At the SevenNet-0 (machine-learned potential) level, Pt3NiGe2Si2 (No. 6) (strained +3% in shear between [010] and [100]) shows an energy relative to the unstrained cell of 1.268 meV/atom and a shear stress of 0.882 GPa. According to LDA, MoSTe (No. 8) (uniaxial [001] strain of +4.5%) has an energy relative to the unstrained cell of 17.41 meV/atom and a uniaxial stress, positive in tension of 5.706 GPa. At the PBE level, Na2TaNbO6 (No. 146) (biaxially strained by +2% in the (0001) plane) shows an energy relative to the unstrained cell of 8.665 meV/atom and a mean in-plane stress, positive in tension of 5.364 GPa. At the MEAM (force field) level, MnFe2CoNi8 (No. 25) (+2.4% strain along the [010] axis, no transverse cell relaxation) shows an energy relative to the unstrained cell of 5.253 meV/atom and a uniaxial stress, positive in tension of 6.095 GPa.